Calculated properties

| Crystal | Symmetry | Case | Functional | Remark | Result |
|---|---|---|---|---|---|
| MoWS3Se | - | neutral Se vacancy defect in a sheet, 36-atom cell | r2SCAN+SOC | doubtful | conduction band minimum below the vacuum level 4.78 eV |
| AlAuSc | P-62c | - | DFT-PBEsol | - | average DOS within approximately ±0.4 eV of the Fermi level 0.455 states/eV per atom |
| AlGaBAs3 | Cm | (0 1 0) slab, 7.5 Å film | DFT (r2SCAN) | - | conduction band minimum below the vacuum level 4.40 eV |
| Ga3Co4Hf2 | C2/m | (0 1 0) slab, 4.3 Å film | DFT (r2SCAN) | - | magnetic moment per atom 0.32 μB/atom |
| InZn4Ag3La2 | P-4m2 | neutral La-on-Zn antisite defect (site 1 of 3), 30-atom cell | HISS | - | average DOS within approximately ±0.4 eV of the Fermi level 0.533 states/eV per atom |
| Ga2Ag2S3Te | C2 | S-site As (site 1 of 2), 1 in 12 | SevenNet-l3i5 (machine-learned potential) | - | substitutional energy 1.12 eV |
| TcAg2Br6 | R-3 | - | rVV10 | - | average DOS within approximately ±0.2 eV of the Fermi level 1.072 states/eV per atom; G_VRH 10.56 GPa; E_Hill 27.98 GPa; elastic stiffness c11 50.27 GPa; elastic stiffness c12 28.61 GPa; elastic stiffness c13 15.19 GPa |
| GaNiPt4 | Cmmm | - | v2-sregTM | - | magnetic moment per atom 0.21 μB/atom |
| Ta5B2P | Fmmm | Ta-site Hf (4-fold site), 1 in 20 | DFT (LDA) | - | average DOS within approximately ±0.4 eV of the Fermi level 0.232 states/eV per atom |
| NiRhFeMo | I-4m2 | (1 0 0) slab, 9.1 Å film | DFT (r2SCAN) | doubtful: it includes the strain energy of another functional's geometry | surface energy per unit area 2.77 J/m2 |
| W3Ag | Pm-3m | neutral W vacancy, 32-atom cell | DFT-PBEsol | - | average DOS within approximately ±0.4 eV of the Fermi level 0.641 states/eV per atom |
| Sn2SrBaO4 | Pmm2 | - | MACE-MPA-0 (machine-learned potential) | - | ΔH_f -2.08 eV atom⁻¹ |
| TaFe2Pt | I-4m2 | Au substituting for Fe (site 1 of 2), 1 in 18 | DFT (r2SCAN) | - | average DOS within approximately ±0.4 eV of the Fermi level 0.589 states/eV per atom; DOS spin polarization near E_F -48.38 %; total magnetic moment per cell 35.48 Bohr magnetons; maximum site-projected spin moment 2.621 Bohr magnetons |
| CaS2O6 | R3 | - | HSE06+D3 | - | volume 17.2 Å3/atom |
| Ge2SeTe | R3m | - | DFT (r2SCAN) | - | calculated minimum direct band gap 0.807 eV |
| manganese aluminum | Pm-3m | Al-site Nb, 1 in 16 | hybrid DFT (HSE06) | doubtful | total magnetic moment per cell 58.23 Bohr magnetons |